{"formula": "Yb16AlPt15Bi16", "sg": "#217", "xc": "r2SCAN meta-GGA", "remark": "doubtful: two programs disagree under PBEsol", "near-Fermi-level density of states (DOS, window half-width ≈ 0.4 eV) [states/eV per atom]": 5.376}
{"formula": "In3Se2S2", "sg": "#160", "case": "neutral In monovacancy (VIn) (site 2 of 4), 28 atoms per supercell", "xc": "HSE12s", "near-Fermi-level density of states (DOS, window half-width ≈ 0.4 eV) [states/eV per atom]": 0.135}
{"formula": "CaAg2AlS4", "sg": "#121", "case": "neutral Al monovacancy (VAl), 32 atoms per supercell", "xc": "SCAN", "near-Fermi-level density of states (DOS, window half-width ≈ 0.4 eV) [states/eV per atom]": 0.321}
{"formula": "Mn2Fe3Ga3", "sg": "#47", "case": "neutral Fe monovacancy (VFe) (site 1 of 3), 32 atoms per supercell", "xc": "GGA-PBEsol", "near-Fermi-level density of states (DOS, window half-width ≈ 0.4 eV) [states/eV per atom]": 0.729, "near-EF spin polarization [%]": -33.10, "net spin magnetic moment per cell [μB]": 42.54, "highest spin magnetic moment among all atomic sites [μB]": 2.632}